{"formula": "TiWNiAl", "sg": "F-43m, No. 216", "xc": "optPBE-vdW", "E_form [eV/atom]": -0.07}
{"formula": "Ir2RhAl3", "sg": "Cmmm, No. 65", "xc": "optB88-vdW", "average volume per atom [Å³/atom]": 13.7}
{"formula": "Rb2NaLiS2", "sg": "P-4m2, No. 115", "xc": "DD-r2SCANH", "calculated E_gap [eV]": 4.89}
{"formula": "Sr2PbGeO4", "sg": "Pmm2, No. 25", "xc": "r2SCAN meta-GGA", "remark": "doubtful: the cell and its end members may not have kept one structure", "energy relative to the composition-weighted average of SrGeO2 and SrPbO2 in their Pmmn forms [meV per atom]": 0.182}
{"formula": "MoPtNi2", "sg": "I4/mmm, No. 139", "xc": "PET-OMat-S (machine-learned potential)", "average volume per atom [Å³/atom]": 13.1}
{"formula": "Cs2HgGeCl6", "sg": "Fm-3m, No. 225", "xc": "vdW-DF3-opt2", "remark": "without LO-TO splitting", "top zone-centre optical mode [cm-1]": 242}
{"formula": "Ba2MgS2Br2", "sg": "I4/mmm, No. 139", "case": "+1% biaxial strain in the (100) plane", "xc": "DFT (PBEsol)", "average volume per atom [Å³/atom]": 28.7}
{"formula": "RePt8", "sg": "I4/mmm, No. 139", "xc": "DFT-LDA", "density of states within about 0.2 eV of the Fermi energy [states/eV per atom]": 1.251}
{"formula": "RbKS5", "sg": "Cm, No. 8", "xc": "r2SCAN meta-GGA", "lowest optical phonon frequency at Γ (imaginary shown as negative) [cm-1]": 35.56, "mean electronic dielectric constant ε_∞": 3.294, "mean long-wavelength refractive index": 1.815}
{"formula": "K2SnCd2Te4", "sg": "C2/m, No. 12", "xc": "r2SCAN meta-GGA", "remark": "without LO-TO splitting", "top zone-centre optical mode [cm-1]": 164}
{"formula": "HfZrNiS4", "sg": "Cm, No. 8", "case": "+2% biaxial strain in the (001) plane, other dimensions held", "xc": "r2SCAN meta-GGA", "nearest-neighbor distance averaged over all atoms [Å]": 2.373, "smallest first-neighbour distance of hafnium [Å]": 2.497, "longest Hf–X distance (X = first-shell neighbor) [Å]": 2.915}
{"formula": "Cu2AuZn3", "sg": "P4/mmm", "xc": "DFT (PBEsol)", "average volume per atom [Å³/atom]": 13.3}
{"formula": "Rh4AgLi", "sg": "Pmmm", "case": "+1.2% shear strain between [010] and [001]", "xc": "MACE-MPA-0 (machine-learned potential)", "remark": "without LO-TO splitting", "top zone-centre optical mode [cm-1]": 437}
{"formula": "MoGaAs", "sg": "P4/nmm, No. 129", "case": "on the lattice of TaGaAs", "xc": "HSE12s", "calculated E_gap [eV]": 0.00}
{"formula": "GaPd2Cu", "sg": "Fm-3m, No. 225", "xc": "PBEsol+DMFT", "largest long-lived d-shell local moment in the paramagnetic state [μB]": 0.017, "instantaneous d-shell moment (maximum over sites) [μB]": 0.690, "quasiparticle mass renormalisation": 1.017}
{"formula": "BaSr2O3", "sg": "Cmcm", "xc": "r2SCAN+D3(BJ)", "E_form [eV/atom]": -2.89}